Calculated properties

Within DFT (r2SCAN), Ni3Pb2S2 [R-3m] is found to have an elastic constant (C11) of 94.8 GPa, an elastic constant (C12) of 53.6 GPa, an elastic constant (C13) of 53.0 GPa, an elastic constant (C33) of 113 GPa, an elastic constant (C44) of 37.1 GPa and an elastic constant (C14) of -3.1 GPa.

Sr9CaSi6 [I4/m] was studied in DFT (r2SCAN), where its shear modulus equals 24.7 GPa, its Young's modulus equals 59.9 GPa, its Poisson ratio equals 0.21, its density equals 3.25 g/cm³, its hydrostatic bulk modulus equals 34.7 GPa and its universal anisotropy index equals 0.27.

V3Ir4Al8 [Pm-3m] was studied in DFT (r2SCAN), where its quadrupole coupling size (Al) equals 6.33 MHz and its highest NQR line (Al) equals 1.90 MHz.

Within DFT (r2SCAN), YAuIn2 [Cmcm] is found to have a resistivity times mean free path along worst axis of 26.1 ×10⁻¹⁶ Ω m².